VMoO$_3$ (space group R3c, #161)
functional: r2SCAN+U
shear modulus of elasticity: 83 GPa
elastic modulus: 219 GPa

PaP (space group Fm-3m)
functional: DFT-r2SCAN
shear modulus of elasticity: 67.2 GPa
elastic modulus: 173 GPa

Fe$_3$Co$_2$ (space group R$\bar{3}$m, #166)
functional: DFT-r2SCAN
shear modulus of elasticity: 124 GPa
elastic modulus: 310 GPa

ZnInSnSb$_3$ (space group P3m1, #156)
functional: DFT-r2SCAN
shear modulus of elasticity: 22 GPa
elastic modulus: 56 GPa

La$_2$W$_2$O$_7$ (space group I4$_1$/a, #88)
functional: r2SCAN+U
shear modulus of elasticity: 78 GPa
elastic modulus: 206 GPa

Ti$_9$N (space group C2/m, #12)
functional: DFT-r2SCAN
shear modulus of elasticity: 64 GPa
elastic modulus: 165 GPa

V$_3$Mn$_4$Ga (space group R$\bar{3}$m, #166)
functional: DFT-r2SCAN
shear modulus of elasticity: 73 GPa
elastic modulus: 171 GPa

Ni$_9$Ge (space group Amm2, #38)
functional: DFT-r2SCAN
shear modulus of elasticity: 75 GPa
elastic modulus: 202 GPa

CaHgPoTe (space group Pmmm, #47)
functional: r2SCAN+rVV10
shear modulus of elasticity: 17 GPa
elastic modulus: 45 GPa

BiRuO$_4$ (space group C2/c, #15)
functional: DFT-r2SCAN
shear modulus of elasticity: 63 GPa
elastic modulus: 158 GPa

iron monosulfide (FeS) (space group Fmmm, #69)
functional: DFT-r2SCAN
shear modulus of elasticity: 18 GPa
elastic modulus: 48 GPa

FeGaAlRhO$_6$ (space group P3m1, #156)
functional: r2SCAN+U
shear modulus of elasticity: 90 GPa
elastic modulus: 237 GPa